DFT results

Calculations on an isolated Si impurity in tetragonal Sr2Bi2Ti2OF2 (space group I4/mmm) with DFT (r2SCAN) (remark: it replaces Bi; with a chemical potential of -0.5 eV for the replaced atom) yield a heat of solution from its element of 0.22 eV.
Calculations on an isolated Si impurity in rhombohedral Ca2RhCu3 (space group R-3m) with DFT (r2SCAN) (remark: it replaces Cu; with a chemical potential of -0.16 eV for the replaced atom) yield a heat of solution from its element of -1.00 eV.
With DFT (r2SCAN), we obtain for an isolated Sr impurity in TiSi2-type TiGe2 (remark: it replaces Ti; with a chemical potential of -1.33 eV for the replaced atom) a heat of solution from its element of 2.19 eV.
With DFT (r2SCAN), we obtain for a dilute O-for-N substitution (O_{N}) in B1 HfN (remark: with a chemical potential of -3.23 eV for the replaced atom) a heat of solution from its element of -4.20 eV.
Calculations on a dilute vanadium-for-Ta substitution in θ-TaN with DFT (r2SCAN) (remark: with a chemical potential of -1.59 eV for the replaced atom) yield a heat of solution from its element of -1.36 eV.
With DFT (r2SCAN), we obtain for a dilute Al solute in Cu3Sn (space group P63/mmc) (remark: it replaces Sn; with a chemical potential of 0.0 eV for the replaced atom) a heat of solution from its element of -0.69 eV.
Calculations on an isolated Sn impurity in tetragonal Mn5SiB2 (space group I4/mcm) with DFT (r2SCAN) (remark: it replaces Si; with a chemical potential of -1.13 eV for the replaced atom) yield a heat of solution from its element of 1.74 eV.
Calculations on an isolated P impurity in ε-AuSn2 with DFT (r2SCAN) (remark: it replaces Sn; with a chemical potential of 0.0 eV for the replaced atom) yield a heat of solution from its element of 0.54 eV.